| Compound | Case | Theory | Remark | Result |
|---|---|---|---|---|
| TiN(001)/m-HfO₂(010)/TiN(001) stack | Hf atom (bonded to 6 O at 2.02 to 2.22 Å and 1 N at 2.59 Å; bonded to the added O; 2.6 Å into the monoclinic HfO2(010) from the electrode's outer plane) at interstitial O (2.1 Å into the monoclinic HfO2(010) from the electrode's outer plane) in a stack | LAK ΔSCF on r2SCAN geometries | atoms' shifts narrowly missed their lab check; one small model of the interface; the stack has a lower, rebuilt form; includes a wider rearrangement of the stack; atoms move off their sites; without the defect, a final state screened by an electron from the metal, up to 1 eV under the poorly screened one; a final state screened by an electron from the metal, up to 1 eV under the poorly screened one; the frozen core made Hf's shifts 21% too large in test molecules | change in the same atom's Hf 4f binding energy on introducing the defect 0.12 eV |
| (001)-oriented monoclinic HfO₂ on amorphous SiO₂ | Hf atom (bonded to 5 O at 2.04 to 2.17 Å and 1 Si at 2.79 Å; 2.1 Å from the defect's centre; 1.2 Å into the monoclinic HfO2 from the interface) at an O vacancy (charge 0; 0.5 Å into the monoclinic HfO2 from the interface) in a stack | HSE06 ΔSCF | atoms' shifts narrowly missed their lab check; one small model of the interface; the frozen core made Hf's shifts 21% too large in test molecules | change in the same atom's Hf 4f binding energy on introducing the defect -0.45 eV |
| all-amorphous HfO₂-on-Al₂O₃ stack | Hf atom (bonded to 5 O at 1.99 to 2.12 Å; 2.4 Å from the defect's centre; 0.4 Å into the amorphous HfO2 from the interface) at an O vacancy (charge 0; 1.9 Å into the amorphous Al2O3 from the interface) in a stack | HSE06 ΔSCF | atoms' shifts narrowly missed their lab check; one small model of the interface; the frozen core made Hf's shifts 21% too large in test molecules | Hf 4f binding energy shift relative to the average inside the defect-free amorphous HfO₂ -0.26 eV |
| monoclinic HfO₂ | interstitial Ir atom, charge +1, atom: Hf with 7 O at 2.08 to 2.24 Å and 1 Ir at 2.54 Å, 2.5 Å from the defect | HSE06 ΔSCF on r2SCAN geometries | such values missed their lab check, which had only other elements; the frozen core may make Hf's shifts 10 to 20% too large | Hf 4f core-level binding energy shift from the defect-free crystal -0.04 eV |